When As2SiO5 (Cmc21) is calculated with MACE-MPA-0 (machine-learned potential) (remark: doubtful: it relaxed to a cell whose proportions differ from the given one's by over 8%), the lowest optical-branch frequency at the BZ center (negative for an imaginary mode) is 42.51 cm⁻¹. When the sodium palladium hydride Na<sub>2</sub>PdH<sub>6</sub> (Fm-3m, No. 225) (uniaxially strained by +3% along [001]) is calculated with r²SCAN+D3(BJ), the lowest optical-branch frequency at the BZ center (negative for an imaginary mode) is 147.0 cm⁻¹, the mean high-frequency relative permittivity is 3.362, the isotropically averaged refractive index n(λ → ∞) is 1.834 and the extraordinary minus ordinary refractive index is -0.005. We ran r2SCAN meta-GGA on Mg<sub>2</sub>BiSbO<sub>6</sub> (R-3, No. 148) and found that its lowest optical-branch frequency at the BZ center (negative for an imaginary mode) is 94.85 cm⁻¹, its mean high-frequency relative permittivity is 4.162, its isotropically averaged refractive index n(λ → ∞) is 2.040 and its extraordinary minus ordinary refractive index is 0.186. When α-Al<sub>4</sub>SiC<sub>4</sub> (-1.5% isotropic strain within the (0001) plane) is calculated with HSE06 hybrid DFT, the lowest optical-branch frequency at the BZ center (negative for an imaginary mode) is 84.30 cm⁻¹. When the yttrium indium gallium nitride YIn<sub>2</sub>GaN<sub>4</sub> (P-42m, No. 111) (cell parameters taken from YScIn<sub>2</sub>N<sub>4</sub>) is calculated with r2SCAN meta-GGA, the lowest optical-branch frequency at the BZ center (negative for an imaginary mode) is 122.3 cm⁻¹. When Li<sub>2</sub>BiSbO<sub>4</sub> (P2/m, No. 10) is calculated with DFT (PBEsol), the lowest optical-branch frequency at the BZ center (negative for an imaginary mode) is -273.7 cm⁻¹. We ran DFT (PBEsol) on chalcopyrite ZnGeSb2 (I-42d) (+3% biaxial strain in the (001) plane, other dimensions held) and found that its lowest optical-branch frequency at the BZ center (negative for an imaginary mode) is 52.61 cm⁻¹. We ran PET-OMAD-S (machine-learned potential) on the Sc-Pt-Al compound Sc<sub>6</sub>PtAl<sub>2</sub> (P-62m, No. 189) and found that its lowest optical-branch frequency at the BZ center (negative for an imaginary mode) is 81.07 cm⁻¹.